GdSbO₃ (#11)
functional: DFT (r2SCAN)
density: 6.85 g/cm³
energy above competing phases: 134 meV/atom
cohesive energy: 5.53 eV/atom

Ti₄Mn₃Al intermetallic (#123)
functional: DFT (r2SCAN)
density: 5.59 g/cm³
energy above competing phases: 24 meV/atom
cohesive energy: 4.22 eV/atom
states at Fermi level: 0.51 per eV per atom

WAu₂SiTe₅ (#2)
functional: r2SCAN+rVV10
density: 8.24 g/cm³
energy above competing phases: 99 meV/atom
cohesive energy: 3.73 eV/atom
states at Fermi level: 0.21 per eV per atom

strontium hafnium tin sulfide SrHfSnS₅ (#55)
functional: DFT (r2SCAN)
density: 4.61 g/cm³
energy above competing phases: 36 meV/atom
cohesive energy: 4.73 eV/atom

copper chromium titanium oxide CuCrTiO₄ (#91)
functional: r2SCAN+U
density: 5.10 g/cm³
energy above competing phases: 85 meV/atom

MoGaSbSe₅ (#1)
functional: r2SCAN+rVV10
density: 5.74 g/cm³
energy above competing phases: 39 meV/atom
cohesive energy: 3.72 eV/atom

Sr2TaP2 (Ibam)
functional: DFT (r2SCAN)
density: 5.35 g/cm³
energy above competing phases: 224 meV/atom
cohesive energy: 4.58 eV/atom
states at Fermi level: 0.62 per eV per atom

CaSi₂Sb (#4)
functional: DFT (r2SCAN)
density: 3.47 g/cm³
energy above competing phases: 64 meV/atom
cohesive energy: 3.98 eV/atom
states at Fermi level: 0.11 per eV per atom

iron molybdenum oxide Fe₁₁Mo₆O₃₂ (#111)
functional: r2SCAN+U
density: 5.01 g/cm³
energy above competing phases: 81 meV/atom

TiCN₂ (#13)
functional: DFT (r2SCAN)
density: 3.60 g/cm³
energy above competing phases: 445 meV/atom
cohesive energy: 6.02 eV/atom
states at Fermi level: 0.33 per eV per atom

niobium molybdenum manganese phosphide NbMoMn₃P₅ (#20)
functional: r2SCAN+rVV10
density: 5.76 g/cm³
energy above competing phases: 81 meV/atom
cohesive energy: 4.74 eV/atom
states at Fermi level: 0.31 per eV per atom

platinum gold chromium oxide PtAu₂CrO₆ (#10)
functional: r2SCAN+U
density: 10.17 g/cm³
energy above competing phases: 33 meV/atom
states at Fermi level: 0.27 per eV per atom